DFT results

* LaFeNi8Ga4 (I4/mcm): r²SCAN calculated density 8.37 g cm⁻³, energy above the convex hull of competing phases -8 meV per atom, atomization energy per atom 4.47 eV atom⁻¹, N(E_F) 0.63 per eV per atom